DFT results

Q: What does r²SCAN give for Zr5CuP3 in P63/mcm?
A: The volume is 17.2 Å³ per atom.